Computed values

Formula	Symmetry	Case	Method	Remark	Result
Cu3Zn2Ga3S8(111)	P-4	-	r²SCAN	may be polar	surface energy 0.75 J/m2
Pt3AgO	C2/m	-	r²SCAN	-	density 15.91 g/cm³; energy above competing phases 49 meV/atom; cohesive energy 4.73 eV/atom; states at Fermi level 0.78 per eV per atom
YMo2N5	P-1	-	r²SCAN	-	largest atomic moment 0.23 μB; magnetisation 0.00 T; size of the spin polarisation at Fermi level 0.00 %; lead of parallel spins over the best other order -9 meV per magnetic atom
cobalt monotelluride	P63/mmc	-	r²SCAN	-	largest atomic moment 1.53 μB; magnetisation 0.00 T; size of the spin polarisation at Fermi level 0.00 %; lead of parallel spins over the best other order -9.5 meV per magnetic atom
BiNbSe4	P-1	-	r²SCAN+rVV10	-	energy of formation -0.63 eV/atom
Ni3Pd5Te	C2/m	double counting: fixed, bands: pbesol, kelvin: 600	PBEsol+DMFT at 600 K with a fixed double counting, paramagnetic	-	paramagnet's gap by DMFT 0.0 eV; mass enhancement by DMFT 2.46; electronic heat capacity coefficient γ by DMFT, per formula unit 93.4 mJ/(mol K²); paramagnet's largest lasting local moment along one axis by DMFT 0.59 μB; largest instantaneous local moment along one axis by DMFT 1.06 μB
NbFe2C2	P-1	-	r²SCAN+rVV10	-	volume 10.5 Å³/atom
ordered MnSe0.5S0.5	P-6m2	-	HSE06	-	mean altermagnetic splitting in HSE06 0.264 eV
Zr2(CN2)N2	P63/mmc	-	r²SCAN	-	bulk modulus 170 GPa
BaHg2(AsO4)2	P21/c	-	r²SCAN	-	density 6.22 g/cm³; energy above competing phases 19 meV/atom; cohesive energy 3.87 eV/atom
Zn3InN3	Cmc21	-	r²SCAN	-	energy of formation -0.04 eV/atom
Sm16AsS15	Pmmm	-	r²SCAN	-	density 6.70 g/cm³; energy above competing phases -1 meV/atom; states at Fermi level 0.47 per eV per atom